DFT results

| Formula | Space group | System | Theory | Remark | Result |
|---|---|---|---|---|---|
| TeSeO4 | Cc | Al on Te's site, in the growth that favours it most | r2SCAN with HSE06 band edges | further charges may be stable | formation energy at the VBM for charge state -1 2.76 eV; formation energy at the VBM for charge state -2 5.75 eV; formation energy at the VBM for charge state -3 8.23 eV |
| CaGeO$_3$ | P-1 | nitrogen substituting for oxygen, 2i, frac. coords. 0.2 0.98 0.38, growth conditions minimizing the defect's E$_{form}$ | r2SCAN with HSE06 band edges | further charges may be stable | formation energy at the VBM for charge state 0 2.71 eV; formation energy at the VBM for charge state -1 5.06 eV |
| CuGaTeS | Cc | Mg on Ga's site, in the growth that favours it most | r2SCAN with HSE06 band edges | - | formation energy at the VBM for charge state 0 1.06 eV; formation energy at the VBM for charge state -1 1.10 eV |
| wurtzite CdSe | P63mc | Se on Cd's site, in the growth that favours it most | r2SCAN+rVV10 with HSE06 band edges | further charges may be stable | formation energy at the VBM for charge state +2 0.88 eV; formation energy at the VBM for charge state +1 1.03 eV; formation energy at the VBM for charge state 0 1.47 eV; formation energy at the VBM for charge state -1 3.12 eV; formation energy at the VBM for charge state -2 4.60 eV |
| AgInSeS | Cc | strontium substituting for silver, growth conditions most conducive to defect formation | r2SCAN+rVV10 with HSE06 band edges | - | formation energy at the VBM for charge state +1 0.45 eV; formation energy at the VBM for charge state 0 1.65 eV |
| K$_5$AuP$_2$ | P6$_3$/mmc | sulfur substituting for phosphorus, growth conditions most conducive to defect formation | r2SCAN+rVV10 with HSE06 band edges | - | formation energy at the VBM for charge state +1 0.27 eV; formation energy at the VBM for charge state 0 1.46 eV |
| CaCuN | P4$_2$/mmc | copper self-interstitial, growth conditions most conducive to defect formation | r2SCAN with HSE06 band edges | - | formation energy at the VBM for charge state +1 1.83 eV; formation energy at the VBM for charge state 0 3.20 eV |
| Ag2SnSe3 | Imm2 | interstitial Ag, in the growth that favours it most | r2SCAN+rVV10 with HSE06 band edges | - | formation energy at the VBM for charge state +1 0.36 eV; formation energy at the VBM for charge state 0 0.41 eV |